Calculated properties

Crystal  Symmetry  Method  Result
V₆NiAs  Pm3̄, no. 200  DFT (r2SCAN)  electrons per atom (filled shells, As 4p) 3.8; band centre from the Fermi level (filled shells, As 4p) -5.08 eV
Zr3Co2  Immm  DFT (r2SCAN)  electrons per atom (filled shells, Zr 4d) 3.1; band centre from the Fermi level (filled shells, Zr 4d) -1.98 eV; electrons per atom (filled shells, Co 3d) 7.9; band centre from the Fermi level (filled shells, Co 3d) -1.95 eV
La₂ScPd₃Ge₄  P4̄m2, no. 115  DFT (r2SCAN)  electrons per atom (filled shells, La 5d) 2.0; band centre from the Fermi level (filled shells, La 5d) -2.41 eV; electrons per atom (filled shells, La 4f) 0.2; band centre from the Fermi level (filled shells, La 4f) -1.58 eV; electrons per atom (filled shells, Sc 3d) 1.7; band centre from the Fermi level (filled shells, Sc 3d) -1.71 eV
C₂₆H₂₈N₆  P1̄, no. 2  r2SCAN+rVV10  electrons per atom (filled shells, C 2p) 2.8; band centre from the valence band top (filled shells, C 2p) -5.03 eV; electrons per atom (filled shells, H 1s) 0.7; band centre from the valence band top (filled shells, H 1s) -5.61 eV; electrons per atom (filled shells, N 2p) 3.5; band centre from the valence band top (filled shells, N 2p) -3.56 eV
Ba₃Mg₃In₈  Immm, no. 71  DFT (r2SCAN)  electrons per atom (filled shells, Ba 5p) 6.0; band centre from the Fermi level (filled shells, Ba 5p) -13.90 eV; electrons per atom (filled shells, In 5s) 1.3; band centre from the Fermi level (filled shells, In 5s) -5.53 eV; electrons per atom (filled shells, In 5p) 2.6; band centre from the Fermi level (filled shells, In 5p) -2.37 eV
Zr₅Sn₃Ge  P6₃/mcm, no. 193  DFT (r2SCAN)  electrons per atom (filled shells, Ge 4s) 1.3; band centre from the Fermi level (filled shells, Ge 4s) -9.02 eV; electrons per atom (filled shells, Ge 4p) 2.9; band centre from the Fermi level (filled shells, Ge 4p) -3.02 eV
TlCuPuSe₃  Cmcm, no. 63  r2SCAN+rVV10  electrons per atom (filled shells, Pu 5f) 5.1; band centre from the valence band top (filled shells, Pu 5f) -1.36 eV; electrons per atom (filled shells, Se 4p) 4.4; band centre from the valence band top (filled shells, Se 4p) -2.51 eV
LaCoAsO₆  C2, no. 5  r2SCAN+U  electrons per atom (filled shells, La 5d) 1.0; band centre from the valence band top (filled shells, La 5d) -3.08 eV; electrons per atom (filled shells, La 4f) 0.2; band centre from the valence band top (filled shells, La 4f) -1.89 eV; electrons per atom (filled shells, Co 3d) 6.9; band centre from the valence band top (filled shells, Co 3d) -3.31 eV
K₂Cu₂SeS  Amm2, no. 38  r2SCAN+rVV10  electrons per atom (filled shells, K 3p) 6.0; band centre from the valence band top (filled shells, K 3p) -14.11 eV; electrons per atom (filled shells, Cu 3d) 9.7; band centre from the valence band top (filled shells, Cu 3d) -2.28 eV; electrons per atom (filled shells, Se 4p) 5.1; band centre from the valence band top (filled shells, Se 4p) -2.56 eV
Y₂CuIn  Fm3̄m, no. 225  DFT (r2SCAN)  electrons per atom (filled shells, In 5p) 2.7; band centre from the Fermi level (filled shells, In 5p) -1.89 eV
Ag2NiGeS4  P1  DFT (r2SCAN)  electrons per atom (filled shells, Ge 4p) 2.2; electrons per atom (filled shells, S 3p) 4.8; band centre from the valence band top (filled shells, S 3p) -3.65 eV
Ce5Sn3  I4/mcm  DFT (r2SCAN)  electrons per atom (filled shells, Ce 5d) 2.1; band centre from the Fermi level (filled shells, Ce 5d) -1.54 eV; electrons per atom (filled shells, Ce 4f) 1.1; band centre from the Fermi level (filled shells, Ce 4f) -0.45 eV; electrons per atom (filled shells, Sn 5s) 1.3; band centre from the Fermi level (filled shells, Sn 5s) -7.07 eV
MgTa₃Fe₈  P3m1, no. 156  DFT (r2SCAN)  electrons per atom (filled shells, Ta 5d) 4.1; band centre from the Fermi level (filled shells, Ta 5d) -2.62 eV; electrons per atom (filled shells, Fe 3d) 6.8; band centre from the Fermi level (filled shells, Fe 3d) -2.57 eV
BaNdSn₂S₆  Pmc2₁, no. 26  DFT (r2SCAN)  electrons per atom (filled shells, Ba 5p) 6.0; band centre from the valence band top (filled shells, Ba 5p) -12.50 eV; electrons per atom (filled shells, Nd 5d) 1.8; electrons per atom (filled shells, Sn 5s) 1.4; band centre from the valence band top (filled shells, Sn 5s) -7.20 eV; electrons per atom (filled shells, Sn 5p) 1.9
Na₂SnTeO₆  P2₁/c, no. 14  DFT (r2SCAN)  electrons per atom (filled shells, Te 5p) 1.2; band centre from the valence band top (filled shells, Te 5p) -5.36 eV; electrons per atom (filled shells, O 2p) 5.1; band centre from the valence band top (filled shells, O 2p) -1.99 eV
AgBiSe₂ (silver bismuth selenide)  I4₁/amd, no. 141  r2SCAN+rVV10  electrons per atom (filled shells, Ag 4d) 9.9; band centre from the valence band top (filled shells, Ag 4d) -3.60 eV; electrons per atom (filled shells, Bi 6s) 1.9; band centre from the valence band top (filled shells, Bi 6s) -11.06 eV; electrons per atom (filled shells, Bi 6p) 2.3; electrons per atom (filled shells, Se 4p) 4.7
Hf₃AlO  Cmcm, no. 63  DFT (r2SCAN)  electrons per atom (filled shells, Hf 5d) 2.9; band centre from the Fermi level (filled shells, Hf 5d) -2.15 eV; electrons per atom (filled shells, Al 3p) 2.4; band centre from the Fermi level (filled shells, Al 3p) -2.62 eV; electrons per atom (filled shells, O 2p) 4.8; band centre from the Fermi level (filled shells, O 2p) -7.46 eV
MgCu₃  Pm3̄m, no. 221  DFT (r2SCAN)  electrons per atom (filled shells, Cu 3d) 9.8; band centre from the Fermi level (filled shells, Cu 3d) -3.20 eV
Ba₃Pd₈Au  R3m, no. 160  DFT (r2SCAN)  electrons per atom (filled shells, Ba 5p) 5.9; band centre from the Fermi level (filled shells, Ba 5p) -13.03 eV; electrons per atom (filled shells, Pd 4d) 9.5; band centre from the Fermi level (filled shells, Pd 4d) -2.22 eV; electrons per atom (filled shells, Au 5d) 9.8; band centre from the Fermi level (filled shells, Au 5d) -3.59 eV
Sr₅In₂P₆  Pbam, no. 55  r2SCAN+rVV10  electrons per atom (filled shells, In 5s) 1.1; band centre from the valence band top (filled shells, In 5s) -6.59 eV; electrons per atom (filled shells, In 5p) 1.9; electrons per atom (filled shells, P 3p) 4.4; band centre from the valence band top (filled shells, P 3p) -2.15 eV
FeB (iron monoboride)  I4₁/amd, no. 141  DFT (r2SCAN)  electrons per atom (filled shells, Fe 3d) 6.7; band centre from the Fermi level (filled shells, Fe 3d) -3.27 eV; electrons per atom (filled shells, B 2p) 2.7; band centre from the Fermi level (filled shells, B 2p) -5.74 eV
BaAu2Te2  I41/amd  r2SCAN+rVV10  electrons per atom (filled shells, Te 5p) 4.9; band centre from the valence band top (filled shells, Te 5p) -2.22 eV
Ba3In2Sn9  Immm  DFT (r2SCAN)  electrons per atom (filled shells, Ba 5p) 6.0; band centre from the Fermi level (filled shells, Ba 5p) -14.42 eV; electrons per atom (filled shells, In 5s) 1.5; band centre from the Fermi level (filled shells, In 5s) -4.82 eV; electrons per atom (filled shells, In 5p) 1.9; band centre from the Fermi level (filled shells, In 5p) -3.60 eV
Na2MgMnO4  P2/m  r2SCAN+U  electrons per atom (filled shells, Mn 3d) 4.8; band centre from the valence band top (filled shells, Mn 3d) -3.94 eV; electrons per atom (filled shells, O 2p) 5.2; band centre from the valence band top (filled shells, O 2p) -2.33 eV
Sc₃Mg₄In  Immm, no. 71  DFT (r2SCAN)  electrons per atom (filled shells, Sc 3d) 2.0; band centre from the Fermi level (filled shells, Sc 3d) -1.08 eV; electrons per atom (filled shells, In 5s) 1.4; band centre from the Fermi level (filled shells, In 5s) -5.78 eV; electrons per atom (filled shells, In 5p) 3.1; band centre from the Fermi level (filled shells, In 5p) -2.09 eV
KEuSiSe₄  P2₁/m, no. 11  r2SCAN+rVV10  electrons per atom (filled shells, K 3p) 6.0; band centre from the Fermi level (filled shells, K 3p) -13.65 eV; electrons per atom (filled shells, Eu 5d) 1.6; electrons per atom (filled shells, Eu 4f) 6.7; band centre from the Fermi level (filled shells, Eu 4f) -0.59 eV; electrons per atom (filled shells, Si 3p) 2.3
BaAu₂AsSe₄  I222, no. 23  r2SCAN+rVV10  electrons per atom (filled shells, Ba 5p) 6.0; band centre from the Fermi level (filled shells, Ba 5p) -13.56 eV; electrons per atom (filled shells, Au 5d) 9.6; band centre from the Fermi level (filled shells, Au 5d) -3.80 eV; electrons per atom (filled shells, As 4s) 1.8; band centre from the Fermi level (filled shells, As 4s) -11.63 eV
Sm₂Co(SO₄)₂(TeO₃)₂  P1̄, no. 2  r2SCAN+U  electrons per atom (filled shells, Te 5p) 1.9; band centre from the valence band top (filled shells, Te 5p) -4.41 eV; electrons per atom (filled shells, S 3p) 1.2; band centre from the valence band top (filled shells, S 3p) -7.13 eV; electrons per atom (filled shells, O 2p) 4.9; band centre from the valence band top (filled shells, O 2p) -3.38 eV
BaIr₆In₁₂  R3̄m, no. 166  DFT (r2SCAN)  electrons per atom (filled shells, Ba 5p) 5.9; band centre from the Fermi level (filled shells, Ba 5p) -14.36 eV; electrons per atom (filled shells, Ir 5d) 8.2; band centre from the Fermi level (filled shells, Ir 5d) -2.22 eV; electrons per atom (filled shells, In 5s) 1.1; band centre from the Fermi level (filled shells, In 5s) -5.79 eV
SrNi₂(PO₄)₂  R3̄, no. 148  r2SCAN+U  electrons per atom (filled shells, Ni 3d) 8.2; band centre from the valence band top (filled shells, Ni 3d) -2.42 eV; electrons per atom (filled shells, P 3p) 1.1; band centre from the valence band top (filled shells, P 3p) -5.17 eV; electrons per atom (filled shells, O 2p) 5.1; band centre from the valence band top (filled shells, O 2p) -2.97 eV
Ru₂GaAl  Fm3̄m, no. 225  DFT (r2SCAN)  electrons per atom (filled shells, Ru 4d) 7.5; band centre from the Fermi level (filled shells, Ru 4d) -2.10 eV; electrons per atom (filled shells, Ga 4s) 0.9; band centre from the Fermi level (filled shells, Ga 4s) -7.55 eV; electrons per atom (filled shells, Ga 4p) 2.1; band centre from the Fermi level (filled shells, Ga 4p) -3.91 eV
Y₁₂Cu₅In  Immm, no. 71  DFT (r2SCAN)  electrons per atom (filled shells, In 5p) 2.8; band centre from the Fermi level (filled shells, In 5p) -1.55 eV